Computed values

Au (space group Fm-3m), coherent twin boundary on (111) | LDA on r²SCAN geometries (remark: not checked against measurements) | planar fault energy: 15.5 mJ/m²
electron-induced loss of a singly charged hydrogen cation from gas-phase ZrHCl3 leaving neutral ZrCl3 and 2 free electrons | r²SCAN-D4//ωB97X-D3(BJ) (remark: not checked against measurements) | thermochemical reaction threshold ΔE(0 K): 16.45 eV